Computed values

At the DFT-r2SCAN level, ZnPb₃S₄ (P4/mmm) (constrained to the Pb₃SnS₄ lattice) shows an average distance from each atom to its closest neighbor of 2.640 Å and a Zn-site bond length averaged over the 6 nearest neighbours of 2.773 Å.
At the DFT-HSE06 level, zinc silicate phase III (shear strain of +1.5% between the [001] and [010] directions) shows an average distance from each atom to its closest neighbor of 1.725 Å, a shortest O–neighbor distance in the first coordination shell of 1.627 Å and a longest O bond length in the first coordination shell of 1.633 Å.
At the DFT-PBEsol level, thallium cobalt trichloride (P6₃/mmc) (-2.4% biaxial (10-10) strain at constant perpendicular cell length) shows an average distance from each atom to its closest neighbor of 2.549 Å, a shortest Co–neighbor distance in the first coordination shell of 2.354 Å and a longest Co bond length in the first coordination shell of 2.373 Å.
At the DFT-HSE06 level, Mg3BN3 (P4/mmm) (+3% biaxial strain in the (001) plane, other dimensions held) shows an average distance from each atom to its closest neighbor of 1.758 Å, a shortest B–neighbor distance in the first coordination shell of 1.342 Å and a longest B bond length in the first coordination shell of 1.342 Å.